We ran LAK on r²SCAN geometries on Ta_Ga-doped α-Ga2O3 (R-3c) at 3.12% Ga-site occupancy (1.3×10^21 cm^-3) (periodic array of neutral dopants, undoped r2SCAN lattice, site symmetry 1, no SOC) (remark: not checked against measurements; another form is close in energy, and other methods may prefer it) and found that its mean energy of the lowest majority-spin Ta d level in the conduction band above the valence band edge is 4.07 eV, its Ed,min − EV for the lowest majority-spin Ta d level in the conduction band is 4.06 eV, its E_top − E_VBM of the lowest majority-spin Ta d resonance in the conduction band is 4.07 eV, its electron filling of the lowest-lying majority-spin tantalum d level within the conduction band is 100 % and its Ta weight of the lowest majority-spin Ta d level in the conduction band is 77 %.

When substitutional Rh on the Pt site at the maximum of the generalized stacking fault energy (GSFE) curve for 1/6[11-2] slip on the (111) plane in cubic Pt (space group Fm-3m) is calculated with r2SCAN (remark: not checked against measurements; this method probably overstates the magnetism), the minimum segregation energy among sites near the fault, negative if attractive is -0.020 eV and the change in fault energy per 1% of sites, estimated for a dilute random solid solution is -1.1 mJ/m².

We ran optB88-vdW//rev-vdW-DF2 on the surface step Rh(acac)3* → Rh(CH3C(O)CHC(CH2)O)(acac)2* + H* on a slab of Rh(211) carrying 11.2 preadsorbed B atoms per nm² (1.78 nm² cell, acac: acetylacetonate) (remark: the same calculation in rev-vdW-DF2 missed its lab check on clean surfaces' barriers) and found that its energy of the activated complex relative to the reactant in the gas phase is -1.89 eV and its coverage-induced shift of the transition-state energy from its clean-surface value, both relative to the gas phase is 0.47 eV.

When SiH4* → SiH3* + H* on tetragonal WSi2(112), Si-terminated, 4.0 N(CH3)2 nm⁻² precoverage (simulation cell of 1.24 nm² in the surface plane) is calculated with harmonic transition-state theory on rev-vdW-DF2 (remark: this method missed its lab check on clean surfaces' barriers), the base-10 logarithm of the forward reaction rate constant in s⁻¹ at 200 °C is 3.4, the base-10 logarithm of the forward reaction rate constant in s⁻¹ at 300 °C is 4.6, the base-10 logarithm of the forward reaction rate constant in s⁻¹ at 400 °C is 5.5, the log10 of the reverse rate constant in s⁻¹ at 300 °C, per site at unit coverages is 1.0 and the log10 of the reactive sticking coefficient at 300 °C, neglecting site blocking by the layer is -7.3.

We ran r²SCAN+rVV10 on SnS-type Janus monolayer Ge2SSe having Ge–S atoms on the top face and Ge–Se atoms on the bottom face (diagonal-displacement phase, variable-cell relaxed) (remark: not checked against measurements; the gap closes away from the polar form, so it's sensitive to the k-mesh) and found that its relative energy (polar phase set to zero) is 121.79 meV per 4-atom cell.

When Si diffusion along the Σ9 (114)[1-10] symmetric tilt grain boundary in bcc Mo is calculated with PBEsol (remark: the same calculation in r2SCAN missed its lab check), the energy change on segregation from the lowest-energy site in bulk Mo (negative if energetically favourable) is -1.20 eV.

When the ligand transfer F* + SiH2Cl2 → Cl* + SiH2FCl, which hands Cl to a top Zn atom (originally bonded to 4 F and 1 O) on fluorinated w-ZnO(10-10) (11.9 F/nm²) (lateral cell area of 1.34 nm²) is calculated with HSE06-D3(BJ)//r²SCAN+rVV10 (remark: r2SCAN+rVV10 missed its lab check on barriers; the surface is metastable, as it has a lower form), the barrier height measured from the adsorbed state is 0.49 eV, the ETS − E_separated reactants is -0.05 eV, the activation energy of the reverse reaction, measured from the adsorbed products is 1.51 eV and the overall activation energy with desorption included, taken as the largest climb from any state to a later one is 0.55 eV.

When the gas-phase ligand exchange NiCl2 + SiH2I2 → NiClI + SiH2ClI is calculated with transition-state theory with Eckart tunneling on ωB97M-V//ωB97X-D3(BJ) (remark: not checked against measurements), the log₁₀ of the second-order rate constant (cm³ molecule⁻¹ s⁻¹) in the infinite-pressure limit at 100 °C is -15.6, the log₁₀ of the second-order rate constant (cm³ molecule⁻¹ s⁻¹) in the infinite-pressure limit at 200 °C is -15.3, the log₁₀ of the second-order rate constant (cm³ molecule⁻¹ s⁻¹) in the infinite-pressure limit at 300 °C is -15.0 and the log₁₀ of the second-order rate constant (cm³ molecule⁻¹ s⁻¹) in the infinite-pressure limit at 400 °C is -14.9.